Compound & Symmetry & Functional & Result \\
\hline
CuNiAlF6 & P-31c & r2SCAN+U & mean combined spin moment of each Ni atom and the polarization it induces 2 μB \\
C10H12N2O7 & P1 & r2SCAN+rVV10 & hole effective mass along a direction 4° from [11$\bar{1}$] 2.8 m_e; valence-band hole effective mass at an angle of 26° to the reciprocal axis a* 7.9 m_e \\